{"compound": "O-vacancy defect near the interface of an amorphous SiO2 film on amorphous InGaZnO4 (model #2)", "system": "z = 1.8 Å into amorphous SiO2, with z = 0 at interface 2", "method": "HISS", "remark": "one site in one model; the same calculation in HSE06 missed its lab check", "(+2/0) charge transition level above the a-InGaZnO4 VBM [eV]": 3.42}
{"compound": "near-interface oxygen vacancy in a-Al2O3/a-InGaZnO4", "system": "distance to interface 2 = 4.2 Å, in a-Al2O3, Al coordination number 3", "method": "HISS", "remark": "one site in one model; one charge is only metastable; not converged with the cell's size; a lower structure may be missing; the same calculation in HSE06 missed its lab check", "(+2/+1) charge transition level above the a-InGaZnO4 VBM [eV]": 6.15, "(+2/0) charge transition level above the a-InGaZnO4 VBM [eV]": 5.41}